First-principles data

At the r2SCAN level, BaTiPdAs2 (#119) shows a first-order pressure coefficient of the electronic gap of -22.4 meV/GPa, a calculated volumetric deformation potential of the energy gap of 1.45 eV, a calculated volume deformation potential of the minimum direct band gap of 2.08 eV and a bulk modulus −V(∂P/∂V) of 64.5 GPa.
At the r2SCAN level, ScCo4Ge2 (#136) shows a mass density of 7.56 g/cc.
According to r2SCAN, ZrPt2Au (#139) has an absorptive part of the interband relative permittivity at 0.5 eV of 0.33, an absorptive part of the interband relative permittivity at 0.75 eV of 0.49, an absorptive part of the interband relative permittivity at 1 eV of 2.6, an absorptive part of the interband relative permittivity at 1.25 eV of 12, an absorptive part of the interband relative permittivity at 1.5 eV of 23 and an absorptive part of the interband relative permittivity at 2 eV of 23.
According to r2SCAN, LaMg2Cu2Ge2 (#166) has a principal component of the electric field gradient at the germanium site of 2.44 ×10²¹ V/m², a (V_xx − V_yy)/V_zz at the Ge site of 0.00, a magnitude of the Ge quadrupole coupling constant of 11.6 MHz and a highest NQR transition frequency for Ge of 1.93 MHz.
At the HSE06 level, MgBe2Se3 (#9) shows a calculated energy band gap of 3.55 eV.
At the r2SCAN level, Ca2CoPdN (#123) shows a DOS at the Fermi level of 0.083 per eV per atom.
According to r2SCAN+U, Tl2AgUBr8 (#10) has an absolute value of the spin moment μ_S at the U site (SOC included) of 1.16 μ_B.
According to r2SCAN+rVV10, RbHPo (Amm2) has a NN H–H separation of 0.75 angstrom, a distance between the nearest rubidium and hydrogen atoms of 3.07 angstrom and a NN Po–Po separation of 3.23 angstrom.
At the r2SCAN level, Fe2RhPd3 (Cmmm) shows a lightness in the CIE L*a*b* color space of 85, a CIELAB a* of 0.00, a CIE 1976 b* coordinate of 1 and a metric chroma C*_ab of 1.
At the r2SCAN level, Ag(AsF6)F (#62) shows an electron effective mass of 1.90 mₑ.
According to r2SCAN, VRhGe (P4/nmm) has a Drude plasma energy ħΩ_p of 1.80 eV, an RMS Fermi velocity of 2.44 ×10⁵ m/s, a figure of merit ρ_0λ of 41.9 ×10⁻¹⁶ Ω m², a smallest principal plasma frequency of 1.67 eV, a largest principal plasma frequency of 1.86 eV and a resistivity scaling figure of merit ρλ for the best axis of 36.2 ×10⁻¹⁶ Ω m².
According to r2SCAN, TiMo8 (#139) has a bare intraband plasma frequency ħω_p of 6.58 eV, a minimum unscreened plasma energy over polarizations of 6.38 eV, a ħω of the lowest plasmon of 11.15 eV, a −ε′/ε″ (633 nm) of 0.00, an α_s (opaque sample) of 34 % and a VLT (10 nm film) of 14 %.
At the r2SCAN level, Zr2NiSi (#11) shows a real part ε_1 of the complex permittivity for 633 nm light of -0.82 and an imaginary permittivity ε″ at 633 nm of 15.
At the r2SCAN level, TiO(SeO4) (#15) shows an elastic stiffness C44 of 52.4 GPa, an elastic stiffness C55 of 35.9 GPa, an elastic stiffness C66 of 47.6 GPa, an elastic stiffness C15 of 30.5 GPa, an elastic stiffness C25 of 35.2 GPa and an elastic stiffness C35 of 26.0 GPa.
At the r2SCAN level, Nd5Ru19P12 (#189) shows a mean atomic volume of 15.2 Å³ per atom.
At the r2SCAN level, HfAu4In (#12) shows a magnitude of the In quadrupole coupling constant of 154 MHz and a highest NQR transition frequency for In of 23.5 MHz.